Formula; Symmetry; Case; Method; Remark; Result; observed
MnSeTe; P3m1; -; rVV10; -; "near-Fermi-level density of states (DOS, window half-width ≈ 0.2 eV) 0.464 states/eV per atom; mean Fermi speed 3.795 10⁵ m/s; spin polarisation near the Fermi level 33.06 %; largest single-site spin moment (m_max) 3.173 μB"; -
WOCl4; P-1; -; DFT-LDA; doubtful: it includes the strain energy of another functional's geometry; formation enthalpy -1.34 eV/atom; WOCl4 (I4): formation enthalpy = -671.11 kJ/mol (single crystal, 298.15 K, solution calorimetry)
CdIn2S2Se2; C2; -; PET-OMAD-S (machine-learned potential); -; formation enthalpy -0.56 eV/atom; -
CaGaH5; P21; ε_biax = +3% in the (001) plane; DFT-LDA; -; theoretical smallest direct gap 2.315 eV; -
ordered InAs0.875Sb0.125; P-4m2; -; r2SCAN meta-GGA; -; cell volume per atom 29.3 A^3/atom; -
Li2TeIBr5; Cm; -; rVV10; -; theoretical energy gap 1.78 eV; -
HfCoNiSi2; I-4m2; -; PET-OMat-S (machine-learned potential); without LO-TO splitting; maximum zone-center phonon frequency (no LO-TO splitting) 508 cm^-1; -
IrInS; Pmn21; -; DFT (PBEsol); doubtful; "one-third of the trace of the high-frequency dielectric tensor 23.97; long-wavelength index of refraction (isotropic average) 4.896"; -
PtTeI2; P21/m; -; evGW@r2SCAN; -; theoretical energy gap 1.46 eV; -
GaHI; Immm; -; r2SCAN meta-GGA; -; formation enthalpy -0.25 eV/atom; -
Nb2Si; I4/mcm; -; PBEsol+DMFT; -; "max. long-lived d moment (PM state) 0.096 μB; maximum equal-time d-shell moment 1.733 μB; mass enhancement m*/m 1.100"; -
Zr6GaSi; Pm-3; -; DFT (PBEsol); without LO-TO splitting; maximum zone-center phonon frequency (no LO-TO splitting) 242 cm^-1; -